Computed values

At the r2SCAN+rVV10 level, C7H8Cl3N [P21/c] shows an electron effective mass at 15° from the normal to the ab plane of 5.6 m_0, an electron effective mass along b of 8.8 m_0 and an electron mass 15° off the a-axis of 15 m_0.